DFT results

At the transition-state theory with Eckart tunneling on ωB97M-V//ωB97X-D3(BJ) level, the gas-phase protolysis Mo((CH3)3CN)2Cl2 + HI → Mo((CH3)3CN)2ClI + HCl (remark: this method missed its lab check on rates) shows a log10 of the rate constant in cm³ molecule⁻¹ s⁻¹ (100 °C, high-pressure limit) of -18.9, a log10 of the rate constant in cm³ molecule⁻¹ s⁻¹ (200 °C, high-pressure limit) of -17.7, a log10 of the rate constant in cm³ molecule⁻¹ s⁻¹ (300 °C, high-pressure limit) of -16.9 and a log10 of the rate constant in cm³ molecule⁻¹ s⁻¹ (400 °C, high-pressure limit) of -16.4.
According to RPBE on rescaled r2SCAN geometries, a free-standing [110] nanowire (d = 0.64 nm) of trimolybdenum silicide (Mo3Si) (Pm-3n, no. 223) (15-atom Mo11Si4 repeat unit) (remark: functionals differ widely on its moments; its moments gain little, and may vanish with more k-points) has a largest atomic magnetic moment of 0.00 μB.
According to HSE06 ΔSCF, an O atom (bonded to 3 Hf at 2.02 to 2.07 Å; 3.2 Å from the defect's centre; 3.6 Å into the amorphous HfO2 from the interface) at a Si dangling bond (backed by two Si and one O) with added NH2 (charge 0; 0.4 Å into the amorphous HfO2 from the interface) in a stack of HfO2 on Si(001) (remark: atoms' shifts narrowly missed their lab check; one small model of the interface) has a core-level O 1s binding-energy shift (relative to the same atom without the defect) of -0.11 eV.
At the HSE06 + transition-state theory with a kT/h prefactor level, a (Ga2Al)≡N• dangling bond near the Si3N4/polar Al0.25Ga0.75N interfaces (0.8 Å into the Al0.25Ga0.75N from interface 2, the N face, (000-1), of Al0.25Ga0.75N against Si3N4, total charge 0, reaction: N-H → bare N + H on a nearby anion) (remark: one path at one site in one model; not checked against measurements) shows a log10 of the zero-point-corrected forward rate per second (at 125 °C) of -8.6, a log10 of the zero-point-corrected forward rate per second (at 400 °C) of 0.4, a log10 of the zero-point-corrected reverse rate per second (at 125 °C) of 3.3 and a log10 of the zero-point-corrected reverse rate per second (at 400 °C) of 7.4.
According to r2SCAN+rVV10, the etch step *AlCl + HF(g) → *AlCl-F + H (on 1 O) (HF splitting its H-F bond) on chlorinated α-Al2O3(0001), with 5.1 terminal Cl and 5.1 bridging OH per nm² (1.37 nm² cell) (remark: not checked against measurements) has an adsorption energy before reaction (negative if bound) of -0.52 eV, a reaction energy (from the separated reactants to the product) of -0.47 eV and an energy of the same dissociation (from the separated reactants to its lowest product found, which may be bonded otherwise than in the equation) of -0.75 eV.
At the HSE06 on r2SCAN geometries level, an In atom (bonded to 4 O; to 5 O without the defect; 2.71 Å from the defect) at an O vacancy (charge +2; the missing O was bonded to 2 In and 2 Ga; nearest metals Ga at 2.1 Å, In at 2.3 Å, Ga at 2.4 Å, In at 2.7 Å and Ga at 3.3 Å) in a-InGaZnO (In:Ga:Zn = 2:3:1) (remark: such values missed their lab check, which had only other elements; a learned potential made the glass) shows a quadrupole coupling C_Q of ¹¹⁵In of 242 MHz.
According to PBEsol on HSE06 geometries, an Ir_Al center in w-aluminum nitride (charge 0, spin 1, about C3v symmetry, nucleus: Ir with 4 N at 2.06 to 2.07 Å, part of the defect and with the most spin) has a net spin on the atom (in its Voronoi cell) of 1.084 electrons.
According to r2SCAN, the Ge_Y–Ca_Y pair in cubic yttria (most stable geometry for each charge state) (remark: the supercell may bias an open shell's anisotropy; not checked against measurements) has a slope of the formation energy with tensile biaxial strain in the (001) plane (charge +1, Fermi level at the valence band top, minimum over orientations) of 28 meV/%, a slope of the formation energy with tensile biaxial strain in the (001) plane (charge +1, Fermi level at the valence band top, maximum over orientations) of 92 meV/%, a slope of the formation energy with tensile strain under uniaxial stress along [110] (charge +1, Fermi level at the valence band top, minimum over orientations) of -7 meV/% and a slope of the formation energy with tensile strain under uniaxial stress along [110] (charge +1, Fermi level at the valence band top, maximum over orientations) of 47 meV/%.
At the ωB97M-V/SMD//B3LYP-D4 level, IM2 in H2O-driven scission of the Si–N bond of the silicon nitride model cluster SiF3–NHSiH3 in water (4 further explicit waters, in pure water, associative path; at this point: adduct) shows a Si-N Wiberg bond order (bond to the leaving group) of 0.73, an intrinsic atomic orbital charge on the central Si of 1.96 e, an intrinsic atomic orbital charge on the leaving N of -1.18 e and a Si-O Wiberg bond order (new bond) of 0.68.
According to collision-limit rate theory on ωB97M-V//ωB97X-D3(BJ), HfCl4 + Ga(CH3)3 → Hf(CH3)Cl3 + Ga(CH3)2Cl (gas-phase ligand exchange) (remark: not checked against measurements; no saddle was found, and the real rate may be far lower) has a log10 of an upper bound on the rate constant in cm³ molecule⁻¹ s⁻¹ (100 °C, high-pressure limit) of -13.3, a log10 of an upper bound on the rate constant in cm³ molecule⁻¹ s⁻¹ (200 °C, high-pressure limit) of -12.2, a log10 of an upper bound on the rate constant in cm³ molecule⁻¹ s⁻¹ (300 °C, high-pressure limit) of -11.5 and a log10 of an upper bound on the rate constant in cm³ molecule⁻¹ s⁻¹ (400 °C, high-pressure limit) of -11.0.
At the r2SCAN ΔSCF on r2SCAN+rVV10 geometries level, a surface W atom (bonded to 10 W, and to 5 C of the adsorbate; 0.3 Å above the adsorbate-free surface's top heavy atom) beside the adsorbed product of the step C5H5* → C5H4* + H* (earlier: Cp is adsorbed alone) on pristine W(110) (surface coverage 0.88 nm⁻²) (remark: its lab check passed, but had no case like this; the product may have lower forms) shows a core-level W 4f7/2 binding energy (from the Fermi level, calibrated to one measured line) of 31.71 eV, a core-level W 4f7/2 binding-energy shift (relative to the substrate's own line) of 0.32 eV, an initial-state part of the W 4f7/2 shift (relative to the substrate's own line) of 0.38 eV and a final-state (screening) part of the W 4f7/2 shift (relative to the substrate's own line) of -0.06 eV.
At the rev-vdW-DF2 level, the reaction HCO* → CH* + O* on Al-terminated NiAl(100) shows a C-O distance in the transition state (breaking bond) of 2.17 Å, a magnitude of the transition state's imaginary frequency (rigid slab) of 315 cm-1, a net Bader charge on the adsorbate in the transition state of -2.71 e and a zero-point correction to the forward barrier of -0.06 eV.
At the RPBE//r2SCAN+rVV10 level, the reaction Sc* + F* + Ga(NMe2)3(g) → Sc(NMe2)* + GaF(NMe2)2(g) at a top Sc atom (originally bonded to 6 F) on sixfold-coordinated site on ScF3(100) (surface unit cell of 1.62 nm²) (remark: not checked against measurements) shows a reaction energy of the ligand's uptake of 0.83 eV.
According to HSE06 on r2SCAN+rVV10 geometries, wurtzite Zn0.67Mg0.33O with S on 2.08% of the anion sites (stress-free, one quasi-random Zn32Mg16O47S cell, uniform polarization reversal through the layered hexagonal structure) has a calculated band gap (at the transition state) of 3.21 eV.
According to r2SCAN+rVV10, a w-Al0.67Sc0.33N(0001) capacitor (Pt(111) electrodes, shorted, V = 0) (8 cation planes thick, ordered alloy with zigzag chains of the rarer cation, fcc Pt strained to fit the film, abrupt single-domain model, with Hf in place of all the outermost cations at its top interface, polarized toward the top interface, at the interface that the polarization points toward) (remark: not checked against measurements) has an areal density of contacts from the film's Hf to the electrode's Pt of 43.4 per nm², a shortest length of contacts from the film's Hf to the electrode's Pt of 2.54 Å and a mean length of contacts from the film's Hf to the electrode's Pt of 3.01 Å.
According to r2SCAN on HSE06 geometries, a Zn_i center in diamond-cubic germanium (Fd-3m, no. 227) (at the measured lattice, charge +1, spin 1/2, about Td symmetry, nucleus: Ge with 4 Ge at 2.44 to 2.45 Å, 10.11 Å from the atom with the most spin, mean of 12 alike) (remark: probably depends on the cell's size) has a net spin on the atom (in its Voronoi cell) of 0.005 electrons.